First-principles data

crystal; functional; length of the reacting Ge–Cl bond in the first reactant [Å]; Mayer bond order of the reacting Ge-Cl bond in the first reactant; atomic charge of Ge in the first reactant from Hirshfeld population analysis [e]
the gas-phase insertion GeCl4 + GeH2 → GeH2ClGeCl3; ωB97X-D3(BJ); 2.11; 1.12; 0.42